First-principles data

An O atom (bonded to 2 In and 2 Zn; 3.53 Å from the defect) at interstitial H (charge -1; as a hydroxyl; nearest metals Zn at 2.3 Å, In at 2.4 Å, Zn at 2.4 Å, Zn at 2.5 Å and Zn at 2.8 Å) in amorphous form of InGaZnO4 was studied in LAK on r²SCAN geometries (remark: such values missed their lab check; a learned potential made the glass; it may ionize in a larger cell; metals trap two of the electrons, and in HSE06 such forms are almost never as stable as charge +1; includes a lasting rearrangement of the glass), where its nuclear quadrupole coupling constant C_Q of ¹⁷O equals -2.64 MHz.